{"formula": "β-NaFeO2-type ZnGeN₂", "xc": "GW (G₀W₀@r2SCAN)", "theoretical VBM–CBM gap [eV]": 3.45, "experimental value": "band gap = 3.3 eV (approximate value)"}